Calculated properties

[HSE06] Zn2SSe in Cm, P substitutional on S (P_S) (site 1 of 3), 1 in every 9 substituted (remark: doubtful: it includes the strain energy of another functional's geometry): substitution energy = 2.83 eV
[PBEsol] Tl2LaNaI6 in R3, Zn substitutional on Na (Zn_Na), 1 in every 4 substituted: substitution energy = 2.89 eV